With r2SCAN meta-GGA, we obtain for TaSn2 (Fddd, orthorhombic) a formation energy of 0.01 eV per atom.
Calculations on Pr3TaO4Cl6 (P63/m) with HSE06 hybrid DFT (remark: 4f levels left out) yield a calculated least direct gap of 5.17 eV.
With r2SCAN meta-GGA, we obtain for Li3Sr2Ge5(010) surface (Ibam, orthorhombic) a surface energy of 0.71 J/m².
Calculations on YHfSn (P4/nmm, tetragonal) with r2SCAN meta-GGA yield a shear modulus of 42 GPa.